| compound | symmetry | system | theory | remark | hole effective mass (harmonic mean over directions) [mₑ] |
|---|---|---|---|---|---|
| C14H8Fe2N6O4S4 | P-1, triclinic | under an applied pressure of 8 GPa | r²SCAN+D3(BJ) | doubtful | 1.641 |
| Ba2TlNbO6 | C2/m | - | mTASK | doubtful | 0.640 |
| As2Se3 | C2/m | at 4.5 GPa | MS-B86bl | - | 0.225 |
| H6SeSBr2 | R3m, rhombohedral | biaxially strained by +1% in the (0001) plane | rev-vdW-DF2 | doubtful | 0.814 |
| NaFeAlH6 | P312, trigonal | +1.5% biaxial strain in (0001), no Poisson relaxation | TASK | doubtful | 7.141 |
| SbTaO4 | Cmc21, orthorhombic | - | PBEsol | doubtful | 2.067 |
| Be2Zn3Se3Te2 | R3m, rhombohedral | - | PBEsol | - | 0.292 |
| BaSe2Mo2O11 | Cmc21 | +2.25% biaxial strain in the (010) plane, other dimensions held | r2SCAN | doubtful | 4.147 |